DFT results

| Compound | Symmetry | Case | measured | Method | Result |
|---|---|---|---|---|---|
| PbTl2MoWO8 | R3m | - | - | HSE06 | calculated minimum vertical band gap 4.703 eV |
| orthorhombic In2O3 | Cmc21 | -1.5% equibiaxial strain in (001) | In2O3 (Ia-3): optical gap 3.75 eV (undoped) | HSE06 | calculated minimum vertical band gap 2.770 eV; ΔE vs. the undeformed cell 3.023 meV per atom; average of the two in-plane principal stresses (tension taken as positive) -1.617 GPa |
| Cs4KCuO2Te | P4/mmm | - | - | r²SCAN | calculated minimum vertical band gap 1.040 eV |
| tetragonal Mg2ZnO3 | I4/mmm | +1% equibiaxial strain in (100) | - | PBEsol | calculated minimum vertical band gap 3.126 eV |
| rhombohedral Sr2SBr2 | R-3m | - | - | HSE06 | calculated minimum vertical band gap 5.130 eV |
| Al2Ga2P3As | P3m1 | - | - | vdW-DF-cx | calculated minimum vertical band gap 1.443 eV |
| tetragonal Cu2ZnZrSe4 | I-42m | - | - | LAK | calculated minimum vertical band gap 1.075 eV |
| orthorhombic InGaO3 | Cmc21 | +2% equibiaxial strain in (010) | unstrained InGaO3 (β-Ga2O3 type, C2/m): band gap 3.3 eV (approximate) | MN15-L | calculated minimum vertical band gap 2.304 eV |